Computed values

According to DFT (r2SCAN), Cu2 Mg1 Si2 [I4/mmm, No. 139] has an electrical resistivity due to phonon scattering at 300 K in the direction of highest conductivity, calculated with r²SCAN of 9.39 μΩ·cm, a r2SCAN electrical resistivity anisotropy ratio (max/min) of 1.09, a phonon contribution to the resistivity at 77 K (Ziman formula, r2SCAN meta-GGA) of 1.48 μΩ·cm, a phonon-limited (1/ρ)(dρ/dT) at T = 300 K from r2SCAN of 0.38 % per K, a Drude momentum relaxation time at T = 300 K calculated with r²SCAN of 11.8 fs and a r2SCAN plasma frequency of 6.46 eV.